[r²SCAN] Ba1 Hf2 O5 in C2/m: F_vib including zero-point energy at 50 K = 58 meV/atom, F_vib including zero-point energy at 100 K = 55 meV/atom, F_vib including zero-point energy at 200 K = 42 meV/atom, F_vib including zero-point energy at 298 K = 21 meV/atom, F_vib including zero-point energy at 600 K = -81 meV/atom, F_vib including zero-point energy at 1000 K = -272 meV/atom
[r²SCAN] Ag1 F1 Mo1 O3 in P21/m: F_vib including zero-point energy at 50 K = 59 meV/atom, F_vib including zero-point energy at 100 K = 56 meV/atom, F_vib including zero-point energy at 200 K = 41 meV/atom, F_vib including zero-point energy at 298 K = 19 meV/atom, F_vib including zero-point energy at 600 K = -88 meV/atom, F_vib including zero-point energy at 1000 K = -286 meV/atom